We ran PET-OMat-S (machine-learned potential) on CuNi3 [Imm2] and found that its volume is 11.0 Å³/atom. We ran r2SCAN+D4 on CuF5Zn [C2/c] (remark: not the ground state) and found that its largest spin moment on one atom is 1.232 μB. We ran GGA-PBEsol on the (100) surface of Au2CuIn [I4/mmm] (8.3 Å film) and found that its density of states within about 0.2 eV of the Fermi level is 0.340 states/eV per atom. We ran GGA-PBEsol on the (100) surface plane of KRbS4Sb2 [C2] (7.6 Å thick film) and found that its surface energy is 0.17 J/m2.